First-principles data

| Formula | System | Method | Remark | Result |
|---|---|---|---|---|
| defect complex of an oxygen vacancy and an added fluorine atom near the a-La2O3/a-SiO2 heterointerface | 3.1 Å into the amorphous La2O3 from interface 1 | HISS | one site in one model; a lower structure may be missing; not checked against measurements | DFT reaction energy of passivation against F2 molecules, E_F at mid-gap in amorphous La2O3 (negative values exothermic) -4.90 eV; reaction energy of passivation by HF with release of 1/2 H2, Fermi level at midgap of amorphous La2O3 (negative = exothermic) -1.86 eV |
| O vacancy with 2 added F atoms near the amorphous ZrO2/amorphous Al2O3 interface | 0.1 Å into the amorphous Al2O3 from interface 1 | HISS | one site in one model; the defect moves or rebonds away from this site; a lower structure may be missing; its depth differs with its charge; not checked against measurements | DFT reaction energy of passivation against F2 molecules, E_F at mid-gap in amorphous ZrO2 (negative values exothermic) -6.00 eV; passivation energy from 2 HF with H2 as by-product, negative when exothermic, Fermi level mid-gap in amorphous ZrO2 0.08 eV |
| interfacial N dangling bond backed by two Si and one Al, with F added, in Si3N4 on the polar faces of Al0.25Ga0.75N | 1.1 Å into the amorphous Si3N4 from interface 1, the metal face, (0001), of Al0.25Ga0.75N against Si3N4 | HISS | one site in one model; the site was built around H, so may be tight; a lower structure may be missing; the passivant doesn't stay bonded at the defect; the defect moves or rebonds away from this site; not checked against measurements | passivation reaction energy E_r (products minus reactants) using F2 molecules as the reference, with the Fermi level halfway between the Al0.25Ga0.75N band edges -1.28 eV; passivation energy using HF, liberating 1/2 H2, negative when exothermic, with E_F at gap centre of Al0.25Ga0.75N 1.76 eV |
| carbon substituting for silicon with added fluorine close to the interface of SiO2 with the (0001) and (000-1) faces of 4H-SiC | 5.8 Å into the 4H-SiC from interface 1, the Si face, (0001), of 4H-SiC against SiO2 | HISS | one site in one model; not checked against measurements | ΔE_rxn of passivation by atom exchange with molecular F2 (< 0 if exothermic, mid-gap Fermi level in 4H-SiC) 0.96 eV; ΔE_pass for HF → 1/2 H2 passivation (exothermic < 0), E_F at midgap of 4H-SiC 4.00 eV |